Computed values

* shorted metal-ferroelectric-metal structure of Pca2_1 Hf0.5Zr0.5O2(001) with W(110) as top and bottom electrodes, 8 cation planes thick, ordered alloy, bcc W strained to fit the film, abrupt single-domain model, polarization counted from cubic fluorite, with 1 O added for each outermost cation at its top interface, polarized toward the top interface: RPBE on r²SCAN+rVV10 geometries (remark: not checked against measurements) out-of-plane internal field E_int in the film (positive if parallel to the polarization) -0.3 MV/cm
* a shorted capacitor of polar (Pca21) Hf0.5Zr0.5O2 (001) between Mo(110) electrodes, 8 cation planes thick, ordered alloy, bcc Mo strained to fit the film, abrupt single-domain model, polarization counted from cubic fluorite, with Nb in place of all the outermost cations and 1/2 O added for each outermost cation at its top interface, polarized toward the top interface: r²SCAN+rVV10 (remark: not checked against measurements) out-of-plane internal field E_int in the film (positive if parallel to the polarization) -0.2 MV/cm
* shorted metal-ferroelectric-metal structure of Pca2_1 Hf0.5Zr0.5O2(111) with Ru(0001) as top and bottom electrodes, 6 cation planes thick, ordered alloy, hcp Ru strained to fit the film, abrupt single-domain model, polarization counted from cubic fluorite, with Al in place of all the outermost cations and 1/2 O removed for each outermost cation at its top interface, polarized away from the top interface: PBEsol on r²SCAN+rVV10 geometries (remark: not checked against measurements) out-of-plane internal field E_int in the film (positive if parallel to the polarization) 0.2 MV/cm